DFT results

1. monoclinic Ga₂LuScO₆ (Cm, monoclinic): DFT-PBEsol mean distance from Lu to its 4 nearest neighbours 2.167 Å, mean distance from Sc to its 4 nearest neighbours 1.990 Å